optB88-vdW//rev-vdW-DF2 run on the reaction SiF3N(CH3)2* → SiF2N(CH3)2* + F* on Si/Ti-terminated Ti5Si3(0001) (remark: not checked against measurements; the program warned about an electronic state) finished: reaction energy (each species adsorbed separately) = -1.44 eV
PBEsol ΔSCF on r²SCAN+rVV10 geometries run on Si0.5Ge0.5(100)-(2×1), with one H on each dimer atom, Zr atom (in C9H17N2Zr; bonded to 2 N and 5 C, and to Si of the surface) of the adsorbed product of the step Si-H* + ZrCp(NMe2)3 → Si-Zr(C5H5)(NMe2)2* + HNMe2, coverage 0.82 per nm² (remark: its lab check passed, but had no case like this; one random arrangement of the alloy; its calibration, in a metal, may not carry over; the product may have lower forms; less sure for a transition metal in a compound) finished: core-level Zr 3d5/2 binding energy (from the vacuum level of the adsorbate-free surface, calibrated to one measured line) = 184.90 eV
LAK on r²SCAN geometries run on amorphous 4:1:1 indium-gallium-zinc oxide, In atom (bonded to 4 O and 1 H; to 6 O without the defect; 2.22 Å from the defect) at an O vacancy holding two H (charge 0; as two H on metals; the missing O was bonded to 4 In; nearest metals In at 2.1 Å, In at 2.2 Å, In at 2.3 Å, In at 2.4 Å and Ga at 3.2 Å) (remark: such values missed their lab check, which had only other elements; a learned potential made the glass) finished: quadrupole coupling C_Q of ¹¹⁵In = -238 MHz
RPBE//rev-vdW-DF2 run on HCOOH* dissociation to CHOH* + O* on CH2CHCH2/Ir(211) with 1.8 CH2CHCH2 species/nm², periodic surface cell of 1.09 square nanometres (remark: any barrier to entering the layer is left out) finished: energy of the transition state relative to the gas-phase reactant = 0.60 eV
harmonic transition-state theory on r²SCAN+rVV10//rev-vdW-DF2 run on RuCl2(CO)3* + AlH2* → RuCl(CO)3* + AlH2Cl* on RuAl(110) (Al/Ru termination) (remark: the same calculation in rev-vdW-DF2 missed its lab check on barriers; the slab's lower magnetic state isn't used) finished: log10 of the forward rate constant in s⁻¹ (200 °C, per site at unit coverages) = 3.4, log10 of the forward rate constant in s⁻¹ (300 °C, per site at unit coverages) = 5.1, log10 of the forward rate constant in s⁻¹ (400 °C, per site at unit coverages) = 6.4, log10 of the backward rate constant in s⁻¹ (300 °C, per site at unit coverages) = -10.0
PBEsol run on polar orthorhombic (Pca21) ZrO2 with Mg on 6.25% of the cation sites and Ta on 12.5% of the cation sites, stress-free, one quasi-random Zr26Ta4Mg2O64 cell (remark: not checked against measurements) finished: mean optical permittivity = 5.50
rev-vdW-DF2 run on β-Si3N4(0001) with 6.0 NH2 and 6.0 NH per nm², band of the C-N stretch of N bonded to C and Mo (mixed with the rock of CH3 bonded to C; skeletal bend at C bonded to three C and N; the lower in wavenumber of 2 such; one mode per cell) at the reacting site after the step N-H* + Mo(NtBu)2(NMe2)2 → N-Mo(NtBu)2(NMe2)* + HNMe2, 1.5 nm² cell (remark: not checked against measurements; the product may have lower forms) finished: infrared intensity (per cell, field normal to the surface) = 0.9 km/mol
DD-PBE0 on HSE06 geometries run on InGaZnO4 [P2/m], Li-Ga pair (Li_Zn–Ga_Zn), Ga and Zn ordered in rows, charge +1, spin 1/2, about C1 symmetry, nucleus: O with 2 Ga at 1.85 to 2.12 Å and 2 Zn at 2.05 to 2.06 Å, 2.62 Å from the atom with the most spin finished: isotropic ¹⁷O hyperfine coupling a = -7.88 MHz, axial ¹⁷O hyperfine coupling b (A∥ = a + 2b) = -11.7 MHz, quadrupole coupling eQVzz/h of ¹⁷O = -3.09 MHz, net spin on the atom (in its Voronoi cell) = 0.063 electrons
HSE06 run on S-substitutional Si in freestanding ML 1T-ZrS2 (remark: a shallow level, mostly set by the cell's size; depends on the cell's size; such values missed their lab check) finished: transition level above valence band (+2/+1) = 1.52 eV, transition level below conduction band (+2/+1) = 0.54 eV, transition level relative to the vacuum level (+2/+1) = -5.59 eV
ωB97M-V/SMD//B3LYP-D4 run on Zn(OH)(H2O)2-OGa(OH)2(H2O)(aq), before reaction begins at the bond denoted by the dash finished: Zn-O Wiberg bond order (bond to the leaving group) = 0.14, intrinsic atomic orbital charge on the central Zn = 1.56 e, intrinsic atomic orbital charge on the leaving O = -0.97 e, HOMO energy = -10.347 eV, LUMO energy (may be a diffuse state) = 0.293 eV
r²SCAN+rVV10 run on hydrogen-covered Ge0.875Sn0.125 (001) surface with 2×1 periodicity, apart from the reaction site, with in-plane lattice constrained to germanium (ε = −1.9%), reaction SiH2Cl2(g) → SiH2Cl* + Cl* (dissociative adsorption) at the two atoms of one dimer (bare Ge and bare Ge), 2.56 nm² simulation cell (remark: one random arrangement of the alloy) finished: zero-point correction to the activation barrier (from the adsorbed state) = -0.01 eV, zero-point correction to the transition-state energy (relative to the separated reactants) = 0.01 eV, zero-point correction to the adsorption energy before reaction = 0.01 eV, zero-point correction to the reaction energy (from the separated reactants to the product) = 0.01 eV
PBEsol run on dimerized Si(100)-(2×1) slab with one Si–NH2 and one Si–H bond per dimer (all Si–NH2 on the same side of the row), band of the Si-N stretch of NH bonded to Mo and Si (mixed with the Mo-N stretch of NH bonded to Mo and Si; the lower in wavenumber of 2 such; one mode per cell) at the reacting site after the step N-H* + MoO2Cl2 → N-MoO2Cl* + HCl, slab model with a cell area of 1.2 nm² (remark: the product may have lower forms) finished: harmonic wavenumber = 579 cm-1
LAK on r²SCAN geometries run on amorphous In-Zn oxide (In:Zn = 5:1), In atom (bonded to 5 O; to 6 O without the defect; 2.46 Å from the defect) at an O vacancy holding one H (charge +1; as H on metal; the missing O was bonded to 4 In; nearest metals In at 2.0 Å, In at 2.3 Å, In at 2.5 Å, In at 2.9 Å and Zn at 3.4 Å) (remark: such values missed their lab check, which had only other elements; a learned potential made the glass) finished: quadrupole coupling C_Q of ¹¹⁵In = -252 MHz
DD-PBE0 run on F occupying the oxygen site in amorphous 3:1:2 In-Ga-Zn oxide, oxygen site, original nearest neighbors: Ga 1.95 Å, In 2.08 Å, In 2.19 Å, In 2.27 Å (remark: a learned potential made the glass; not checked against measurements; one site in one model) finished: Fermi level, counted upwards from the conduction band minimum, at which the ion takes two electrons and parts into a neutral O vacancy and a distant ion (charge +1) = -0.33 eV
RPBE//r²SCAN+rVV10 run on α-AlF3(01-12) with one added AlF3 unit, reaction Al* + 3 F* + 2 THF(g) → AlF3(THF)2(g) at the added Al atom (originally bonded to 5 F), 1.92 nm² cell (remark: not checked against measurements) finished: overall reaction energy per atom removed = 0.41 eV
transition-state theory on RPBE with PBEsol's prefactor run on single Zn adatom at a triangular-microfacet step edge (B step) on the (111) face of Rh (remark: the same calculation in r2SCAN+rVV10 missed its lab check on barriers) finished: rate per path of descending the step by a hop (25 °C) = 2.1e+07 s⁻¹, rate per path of descending the step by a hop (100 °C) = 2.2e+08 s⁻¹, rate per path of descending the step by a hop (250 °C) = 3.2e+09 s⁻¹, rate per path of descending the step by a hop (400 °C) = 1.4e+10 s⁻¹